AgHgAt2 (P-1); r²SCAN+rVV10; EFG V_zz (Hg) -51.5 ×10²¹ V/m²; EFG asymmetry (Hg) 0.06; unsigned quadrupole coupling constant (QCC) of Hg 482 MHz; Hg NQR frequency ν_NQR (highest line) 241 MHz